optB88-vdW//rev-vdW-DF2 run on cyclo[C(CH₂CH₃)CH₂CH₂CH₂CH]_ads → cyclo[C(CH₂CH₃)CH₂CH₂CHCH]_ads + H_ads at the molybdenum (110) surface (remark: the same calculation in rev-vdW-DF2 missed its lab check) finished: activation energy (Ea) relative to the adsorbed reactant state = 0.42 eV, ETS relative to the gas-phase reactant = -1.20 eV
rev-vdW-DF2 run on the reaction CH3C(CH2)CH2* → tmm* + H* on Ru(0001), tmm: trimethylenemethane (remark: this method missed its lab check) finished: activation energy (Ea) relative to the adsorbed reactant state = 0.35 eV